| formula | system | method | remark | E_form, charge state +1 [eV] |
|---|---|---|---|---|
| hydrogen-occupied oxygen vacancy (one H) in a-In-Ga-Zn-O, metal atomic ratio In:Ga:Zn = 1:2:1 | mean over sites, Fermi level at the conduction band minimum, against ½O2 and ½H2 | DD-PBE0 | a learned potential made the glass; not checked against measurements | 3.73 |